Computed values

When nitrogen substituting for oxygen in amorphous indium zinc oxide with In:Zn = 5:1 (-1 charge state, nitride N coordinated by one Zn (2.02 Å) and three In (2.09, 2.12, 2.14 Å)) is calculated with r²SCAN (remark: a learned potential made the glass), the harmonic wavenumber of the highest localised defect vibration (host immobilised) is 626 cm-1 and the Bader effective charge of that N is -1.53 e.
When the etch step (*O)3Si(OH) + HF(g) + NH3(g) → (*O)3SiF + H2O(g) + NH3(g) (HF replacing OH, with NH3 as the proton's relay) on α-cristobalite SiO2(101) with a single-silanol density of 4.9 × 10^14 cm⁻² (simulation cell with a 1.63 nm² cross-section parallel to the surface) is calculated with rev-vdW-DF2//r2SCAN+rVV10 (remark: r2SCAN+rVV10 missed its lab check on barriers; a higher saddle may lie on the way; the saddle covers only a later part of the step; the saddle covers only part of the step), the energy barrier of the back reaction from the adsorbed products is 0.72 eV.
We ran TASK on r2SCAN geometries on Hf_Ga-doped α-Ga2O3 (R-3c) at 3.12% Ga-site occupancy (1.3×10^21 cm^-3) (regularly spaced neutral dopants, constrained to the pristine r2SCAN cell, no SO coupling) (remark: the same calculation in HSE06 missed its lab check) and found that its computed ΔE_g on doping (host-like band edges) is 0.092 eV.
When *HCOOH → *COOH + *H on CH2CHCH2*-precovered Ir(211), 1.8 CH2CHCH2* nm⁻² (1.09 nm² of surface per periodic cell) is calculated with rev-vdW-DF2, the stretched C-H bond length in the TS geometry (bond breaking) is 1.20 Å, the absolute value of the transition-state imaginary frequency, frozen slab is 243 cm-1, the net Bader charge of the adsorbate at the transition state is -0.35 e and the ZPVE correction to the forward barrier height is -0.06 eV.
We ran detailed balance with unit sticking on r2SCAN+rVV10//rev-vdW-DF2 on EtCpH adsorbed on Al/Ru-terminated RuAl(110) (EtCpH: 1-ethylcyclopentadiene) (remark: the same calculation in rev-vdW-DF2 missed its lab check on binding energies; the slab's lower magnetic state isn't used) and found that its log10 of the desorption rate constant in s⁻¹ at 200 °C is -6.1, its log10 of the desorption rate constant in s⁻¹ at 300 °C is -1.8 and its log10 of the desorption rate constant in s⁻¹ at 400 °C is 1.3.
When one impact of a neutral 50 eV Ar atom on Cl/Si(100) at a coverage of 10.2 atoms/nm² (starting from the clean p(2×2) buckled-dimer surface) (incident along the normal, aimed at a point 0.1 Å from the middle of the widest gap between the top atoms, trajectory axis 0.29 Å from Cl sitting 1.1 Å below the top and 0.60 Å from Si sitting 3.0 Å below the top, slab temperature 0 K, depth below the host's uppermost atom (above it counts as negative)) is calculated with r2SCAN molecular dynamics (remark: one trajectory, not a mean), the substrate kinetic energy E_k at 416.3 fs is 8.82 eV and the substrate kinetic energy E_k at 500.3 fs is 6.67 eV.
We ran r2SCAN+rVV10 on anatase TiO2 with 1 Gd for Ti and 1 F for O in 16 formula units (lowest arrangement found, stress-free, space group Pm) (remark: not checked against measurements; functionals give different space groups; 4f levels left out) and found that its O character of the VBM is 0.96 and its normalised weight w_Ti at the conduction band edge is 0.97.
We ran r2SCAN+rVV10 on Y- and F-doped o-Hf0.5Zr0.5O2 (Pca2₁), Y on 3.12% of cation sites and F on 1.56% of anion sites (unstressed, disorder represented by a single Zr16Hf15YO63F quasirandom cell) (remark: not checked against measurements) and found that its average high-frequency dielectric constant ε_∞ is 4.84.
When Mn_6 on β-Si3N4(10-10) (4.5 NH2 nm⁻² and 4.5 NH nm⁻²) (most stable flat-lying geometry) is calculated with r2SCAN+rVV10 (remark: the flat form isn't level), the minimum Mn–Mn distance within the cluster is 2.54 Å, the d_min to surface N is 2.15 Å, the Bader charge transfer from the cluster to the support (positive when the cluster loses electrons) is 0.23 e, the cluster-projected net spin moment, Hirshfeld scheme is 0.2 μ_B and the adhesion energy of the cluster to the support, without cluster relaxation energy (positive = attractive) is 2.72 eV.
When a surface O atom (bonded to 2 Hf, and to B of the adsorbate; 0.1 Å above the adsorbate-free surface's top heavy atom; one of 2 alike) beside reacted BF3 (split into BF2 (on Hf and O) and F (on Hf)) on pristine monoclinic HfO2(001) (θ = 0.95 nm⁻²) is calculated with r2SCAN on r2SCAN+rVV10 geometries (remark: the surface is metastable, as it has a lower form; other products may be lower), the ground-state Bader charge of O is -1.47 e, the atoms-in-molecules (AIM) charge on O with the core vacancy present and its charge counted is -0.85 e and the max–min spread in initial-state O 1s chemical shifts among like atoms is 0.18 eV.
We ran RPBE on Sc solute occupying a host-atom site in the Σ5 (210)/[001] symmetric tilt GB of fcc Cu (GB coverage of one Sc atom per 0.14 nm², uniaxial strain along the GB normal at 0 K with no lateral strain, 30-site bicrystal supercell, shortest dimension 3.6 Å, 12 Å between GBs, zero strain at the solute-free bicrystal length, positive in tension) (remark: a rearranged structure's, as it has already given way in part) and found that its normal stress at 12% elongation is 8.1 GPa, its normal stress at 15% elongation is 9.0 GPa, its normal stress at 18% elongation is 10.0 GPa, its normal stress at 21% elongation is 10.5 GPa, its normal stress at 22.5% elongation is 10.6 GPa and its normal stress at 23.25% elongation is 10.5 GPa.
We ran r²SCAN on an In atom (with a share of the trapped electrons; neighbours O at 2.07, 2.16, 2.24 and 2.38 Å; nearest metal In at 2.90 Å; 3.94 Å from the defect) at interstitial H (charge -1; as a hydroxyl; nearest metals Zn at 2.3 Å, Zn at 2.4 Å, Zn at 2.5 Å, In at 2.9 Å and Zn at 2.9 Å) in a-In–Ga–Zn–O with cation ratio In:Ga:Zn = 5:1:6 (remark: such values missed their lab check, which had only other elements; a learned potential made the glass; it may ionize in a larger cell; metals trap two of the electrons, and in HSE06 such forms are almost never as stable as charge +1; includes a lasting rearrangement of the glass) and found that its ¹¹⁵In C_Q is -308 MHz and its electric field gradient asymmetry parameter is 0.33.
When silicon-doped Hf0.75Zr0.25O2, antipolar orthorhombic phase (Pbca), dopant concentration 6.25% of cation sites (unstressed, disorder represented by a single Hf23Zr7Si2O64 quasirandom cell) is calculated with HSE06 on r2SCAN+rVV10 geometries (remark: not checked against measurements), the highest occupied state relative to that of the ferroelectric Pca2_1 phase (anion alignment) is 0.14 eV and the conduction band edge relative to that of the polar Pca21 phase, with levels aligned at the anions is -0.37 eV.
When Co(CH2CHCH2)(CO)3* → Co(CH2CHCH2)(CO)2* + CO* on Co(0001) is calculated with rev-vdW-DF2 (remark: it probably has a faster way to split; the saddle is mainly another motion than the bond's breaking), the stretched Co-O bond length in the TS geometry (bond breaking) is 2.21 Å, the absolute value of the transition-state imaginary frequency, frozen slab is 28 cm-1, the net Bader charge of the adsorbate at the transition state is -1.15 e and the ZPVE correction to the forward barrier height is -0.01 eV.
We ran ωB97M-V/SMD//B3LYP-D4 on the second transition state in the aqueous oxidation of the Si-Si bond of Si(SiH3)(OH)2-SiH3 (a cluster model of silicon) by H2O2 (6 further explicit waters, etchant at 1 mol/L, multistep oxidation; at this point: Si-O forms, Si-Si breaks, O-O breaks and H transfer) and found that its bond order (Wiberg) of the Si–Si linkage to the departing fragment is 0.70, its IAO charge on the central Si atom is 1.26 e and its IAO charge on the leaving Si is 0.28 e.
When the cleavage of the Ge–O bond by HCl in water for the GeF3-OSiH3 cluster model of oxidized SiGe (associative route in 1 M pre-associated etchant with 3 extra explicit solvent waters) is calculated with ωB97M-V/C-PCM//B3LYP-D4 (remark: this method missed its lab check), the log10 of the per-bond transition state theory rate in s⁻¹ at 25 °C with 1 M preformed etchant complex is 5.2.
We ran TASK on an O dangling bond (backed by one Si) with added CH3 near the interface of SiO2 on the polar faces of 4H-SiC (in a-SiO2 3.3 Å from interface 1, the Si-face 4H-SiC(0001)/a-SiO2 interface) (remark: one site in one model; one charge is only metastable; a lower structure may be missing; the carrier is trapped on other atoms nearby; the same calculation in HSE06 missed its lab check) and found that its ε(+1/0) − E_VBM, 4H-SiC is -0.14 eV.
We ran r²SCAN on a Zn atom (bonded to 5 O at 1.94 to 2.16 Å) in amorphous gallium-zinc oxide (1:5 Ga:Zn) (defect-free, melt-quenched sample 7) (remark: such values missed their lab check; a learned potential made the glass) and found that its ⁶⁷Zn quadrupolar coupling constant C_Q is 19.8 MHz and its electric field gradient asymmetry parameter is 0.67.
We ran r²SCAN on the near-interfacial B_Si defect with H incorporated in SiO2-on-Si(001) (in the silicon, 7.8 Å away from interface 1) (remark: one site in one model; one charge is only metastable; the same calculation in HSE06 missed its lab check) and found that its energy of the 0/-1 charge transition level above the valence-band maximum of silicon is 1.02 eV.
When B migration by the interstitial mechanism in Mo3Si (Pm-3n) (under 1 bar each of B2H6 and H2, as if the solution stayed dilute and no compound formed) is calculated with PBEsol + harmonic transition-state theory on rescaled r2SCAN geometries and vibrations (remark: not checked against measurements), the log10 permeability in atoms/(m·s) at 100 °C is -20.5, the log10 permeability in atoms/(m·s) at 400 °C is 1.0 and the log10 permeability in atoms/(m·s) at 800 °C is 11.1.
We ran optB88-vdW//rev-vdW-DF2 on the reaction Al(C2H5)2(acac)* → Al(C2H5)(acac)* + C2H5* on Al-terminated NiAl(100) (acac: acetylacetonate) (remark: the same calculation in rev-vdW-DF2 missed its lab check) and found that its activation energy from the adsorbed reactant is 0.34 eV and its apparent activation energy relative to the gas-phase reactant is -3.02 eV.
We ran LAK on r2SCAN geometries on an O atom (bonded to 1 In and 3 Zn; 3.09 Å from the defect) at an O vacancy holding two H (charge +2; as one H on metal and a hydroxyl; the missing O was bonded to 4 Zn; nearest metals Zn at 1.7 Å, Zn at 2.0 Å, Zn at 2.2 Å, Zn at 2.6 Å and In at 3.1 Å) in amorphous indium-zinc oxide (1:5 In:Zn) (remark: such values missed their lab check; a learned potential made the glass; includes a lasting rearrangement of the glass) and found that its nuclear quadrupole coupling constant C_Q of ¹⁷O is 2.30 MHz.
When the reaction Si-Si + HCl → Si-Cl + H-Si of one molecule with one Si-Si bond in hydrogenated silicon-rich silicon nitride (SRN, a-SiN:H, H atomic fraction 13%) represented by Si52N56H16 (at a representative 2.41 Å Si–Si bond, attacked Si coordinated by 1 H, 2 N and 1 Si, leaving Si by 3 N and 1 Si at 107°, 110° and 111° to the bond) is calculated with rev-vdW-DF2 on r2SCAN+rVV10 geometries (remark: barely checked against measurements; the glass is a bond-switching model; other bonds change too; probably about 0.2 eV too low, to judge by coupled cluster on molecules), the transition state energy E_TS (referenced to the free gas and pristine glass) is 2.26 eV and the barrier height from the molecule's lowest-energy configuration adjacent to the bond is 0.68 eV.
When the complex formed by a zirconium vacancy and phosphorus replacing silicon in zircon-type ZrSiO4 (charge 0, spin 1/2, about C1 symmetry, nucleus: O with 1 Si at 1.70 Å and 1 Zr at 2.38 Å, with the most spin) is calculated with HSE06 (remark: this charge is never the stable one), the isotropic hyperfine parameter a for ¹⁷O is -40.3 MHz, the ¹⁷O anisotropic hfi parameter (A∥ − a)/2 is -131 MHz, the C_Q(¹⁷O) is -14.9 MHz, the asymmetry parameter η is 0.36, the atomic spin population (Voronoi partitioning) is 0.893 electrons and the net s-electron spin within the atom's projector augmented-wave sphere is 0.011 electrons.
When an O atom (bonded to 3 Ga; 2.68 Å from the defect) at an O vacancy (charge +2; the missing O was bonded to 4 Ga; nearest metals Ga at 2.2 Å, Ga at 2.3 Å, Ga at 3.1 Å, Ga at 3.1 Å and Ga at 3.1 Å) in amorphous In-Ga oxide (In:Ga = 1:5) is calculated with LAK on r2SCAN geometries (remark: such values missed their lab check; a learned potential made the glass; includes a lasting rearrangement of the glass), the nuclear quadrupole coupling constant C_Q of ¹⁷O is 5.33 MHz.
We ran r2SCAN ΔSCF on r2SCAN+rVV10 geometries on a C atom (bonded to H and 2 C; one of 5 alike) of intact adsorbed SiPh(OMe)3 on amorphous Al2O3 with 7.2 OH per nm² (coverage 0.45 per nm²) (remark: its lab check passed, but had no case like this; one small patch, and a learned potential made the glass; the surface is metastable, as it has a lower form) and found that its C 1s core-level binding energy (CLBE, from the surface's pre-adsorption vacuum level, aligned to one measured peak) is 290.21 eV.
We ran r²SCAN on the polar Pca2₁ phase of Hf0.5Zr0.5O2 with 6.25 cat.% Ca and compensating vacancies on 3.12% of O sites ((111) thin film under 0% biaxial strain, one quasirandom Hf15Zr15Ca2O62 supercell) (remark: not checked against measurements) and found that its computed E_g (counting any defect levels) is 4.0 eV.
We ran rev-vdW-DF2 on an ordered monolayer of the amine C6H7N (R-NH2 → RNH2*, R = phenyl) on uncoated wurtzite-phase ZnO (10-10) (molecular coverage 3.98 nm⁻², 2 per periodic cell) (remark: this kind of calculation missed its lab check; such tilts were far too large) and found that its average tail tilt angle from the surface normal is 36 degrees.
We ran PBEsol on ZnO in the flat-layer P6_3/mmc-type hexagonal structure (planarity imposed), 8.33% of cation sites occupied by Ca (+2% biaxial strain relative to the wurtzite phase's (0001) plane, one Zn44Ca4O48 SQS cell) (remark: not checked against measurements) and found that its a lattice parameter is 3.338 Å and its lattice parameter c is 4.743 Å.
When the complex formed by iron replacing gallium and carbon replacing oxygen in β-Ga2O3 (charge +1, spin 2, on the Ga site with 6 O at a mean 2.00 Å and the O site with 3 Ga at a mean 1.87 Å, about Cs symmetry, nucleus: O with 3 Ga at 1.87 to 2.09 Å and 1 Fe at 2.01 Å, 2.01 Å from the atom with the most spin) is calculated with DD-PBE0 on HSE06 geometries (remark: may be spin-contaminated), the isotropic hyperfine parameter a for ¹⁷O is -12.1 MHz, the ¹⁷O anisotropic hfi parameter (A∥ − a)/2 is -3.60 MHz, the C_Q(¹⁷O) is -2.53 MHz and the atomic spin population (Voronoi partitioning) is 0.091 electrons.
We ran LAK on r2SCAN geometries on an In atom (bonded to 5 O; to 6 O without the defect; 2.48 Å from the defect) at an O vacancy holding one H (charge -1; as H on metal; the missing O was bonded to 3 In; nearest metals In at 1.7 Å, In at 2.3 Å, In at 2.5 Å, In at 3.0 Å and In at 3.0 Å) in amorphous In-Zn oxide (In:Zn = 2:1) (remark: such values missed their lab check, which had only other elements; a learned potential made the glass; the structure isn't a minimum in HSE06; it may ionize in a larger cell; metals trap two of the electrons, and in HSE06 such forms are almost never as stable as charge +1) and found that its ¹¹⁵In C_Q is -299 MHz.
When Cl on O's site next to Ga on Zr's site in monoclinic ZrO2 (P21/c) (charge -1, spin 1/2, on the O site with 3 Zr at a mean 2.09 Å, about C1 symmetry, nucleus: Zr with 7 O at 2.03 to 2.32 Å, 3.97 Å from the atom with the most spin) is calculated with HSE06 (remark: hardly checked against measurements for such a metal; this charge is never the stable one; much of the isotropic part may be the PAW potential's error; the isotropic part is numerically unsure by about 3 MHz; the orbital term is left out, and may be large; the isotropic part lacks core polarization), the ⁹¹Zr principal hyperfine coupling constant of smallest magnitude is 4.27 MHz, the zirconium-91 principal hyperfine coupling (intermediate in magnitude) is 4.75 MHz and the largest-magnitude principal value of the ⁹¹Zr hyperfine tensor is 6.83 MHz.